When NbZrHfN3 (space group Imm2) is calculated with revPBE (remark: doubtful: it includes the strain energy of another functional's geometry), the ΔH_f is -1.54 eV atom⁻¹.

We ran SevenNet-l3i5 (machine-learned potential) on ordered Sb2S1.5Te1.5 (space group Cm) and found that its ΔH_f is -0.17 eV atom⁻¹.

When Ga2Al2Bi3As (space group Fmm2) is calculated with DFT (PBEsol), the average distance between As and its 4 nearest neighbours is 2.500 angstrom.

When the (11-20) surface of 2H-SiC (6.2 Å film, hydrogen-capped) is calculated with HSE06@PBE, the theoretical E_g^dir is 4.423 eV. In the lab, bulk SiC (3C, F-43m) shows a smallest direct gap of 5.8 eV (X5v-X1c critical point transition, assigned with band calculation, reflectivity).

When a (110) film of KNaH2 (about 10 Å thick ({100} on the underlying cubic axes), with Rb for the outermost K) is calculated with DFT-LDA, the vertical height h between the lowest and highest atoms is 8.680 angstrom and the nearest-neighbor distance between a substituted site and the rest of the film is 2.605 angstrom.

When P substituting for S in 1T-TaS2 (space group P-3m1) (1 in 18) is calculated with PBE+D3(BJ), the density of states within about 0.4 eV of the Fermi energy is 0.433 states/eV per atom.

When SnHfS2Se2 (space group Pm) is calculated with MACE-MPA-0+D3(BJ) (machine-learned potential), the ΔH_f is -0.97 eV atom⁻¹.

When Ge2SbGaTe5 (space group P3m1) is calculated with DFT-LDA, the density of states within about 0.4 eV of the Fermi energy is 0.339 states/eV per atom.

When the (100) surface of W3Ta2Ti (space group P2/m) (8.4 Å film) is calculated with r2SCAN meta-GGA (remark: doubtful: it includes the strain energy of another functional's geometry), the surface energy σ is 3.34 J m⁻².

When the (110) surface of PbBaSO6 (space group F-43m) (8.8 Å film) is calculated with DFT (PBEsol) (remark: doubtful: the cell's symmetry or starting geometry may have kept it from a lower structure), the density of states within about 0.2 eV of the Fermi energy is 1.220 states/eV per atom.

We ran optB88-vdW on a two-dimensional (2D) nanosheet of Mo2W2STe7 (space group Pm) (1 layer) and found that its theoretical energy band gap is 0.00 eV.

We ran RPBE on VCo2Sn (space group Fm-3m) and found that its density of states within about 0.2 eV of the Fermi energy is 0.894 states/eV per atom, its average band velocity magnitude at E_F is 1.681 10⁵ m/s, its spin polarization around the Fermi energy is 94.98 % and its max. atomic spin moment m_s is 1.056 μB.

We ran RPBE on the (100) surface of TiSi2-type TiGe2 (6.3 Å film) and found that its density of states within about 0.2 eV of the Fermi energy is 0.878 states/eV per atom.

When GaIn2N3 (space group Cmc21) is calculated with PET-OMat-S (machine-learned potential), the isotropic shear modulus μ (Hill approximation) is 65.20 GPa and the Young's modulus (Voigt–Reuss–Hill average) is 167.7 GPa.

We ran DFT (PBEsol) on the (111) surface of LaB6 (space group Pm-3m) (9.5 Å film) and found that its workfunction is 4.15 eV. In the lab, it shows a work function of 2.9 eV (single crystal, (111) face, thermionic and retarding methods).

When Sb substituting for Se in CdHgSeTe (space group R3m) (1 in 7) is calculated with HSE03, the theoretical energy of the lowest unoccupied state relative to the highest occupied state is 0.000 eV and the max. atomic spin moment m_s is 0.287 μB.

We ran r2SCAN+rVV10 on a two-dimensional (2D) nanosheet of 1T-SnSe2 (3 layers) and found that its theoretical energy band gap is 0.90 eV. Experimentally, bulk SnSe2 (CdI2 type (C6), P-3m1) has a band gap of 1.0 eV (indirect).

We ran DFT (PBEsol) on the neutral magnesium vacancy (V_{Mg}) (next to 8 Cu and 4 Mg) in Cu5Mg3 (space group C222) (32-atom cell, Mg-rich) and found that its energy of formation is 0.85 eV.

When Al4PSbAs2 (space group Cm) is calculated with DFT-LDA (remark: doubtful), the effective mass of electrons is 0.13 m_e.

We ran r2SCAN+rVV10 on NiTiSi2 (space group Pmn21) and found that its density of states within about 0.2 eV of the Fermi energy is 0.328 states/eV per atom.

We ran DFT-LDA on a two-dimensional (2D) nanosheet of AlN and found that its E_vac − E_VBM is 5.63 eV.

We ran r2SCAN meta-GGA on the (11-20) surface of CoAg (space group P-6m2) (5.3 Å film) and found that its workfunction is 4.22 eV.

We ran DFT-LDA on a two-dimensional (2D) nanosheet of 1T-HfS2 (space group P-3m1) (4 layers) and found that its electron affinity is 5.62 eV.

When the (11-20) surface of BeGePAs (space group R3m) (9.4 Å film) is calculated with DFT-LDA (remark: doubtful), the density of states within about 0.2 eV of the Fermi energy is 0.058 states/eV per atom.